Simulation summary

Formula  Symmetry  Case  Functional  Density of states N(E) averaged over approximately EF ± 0.4 eV [states/eV per atom]
Ta2TiC3  Immm  neutral H interstitial, 30-atom cell  vdW-DF  0.294
TaW3S7Se  P3m1  point defect Vac_W^× (site 2 of 3), 36-atom simulation cell  optB88-vdW  0.276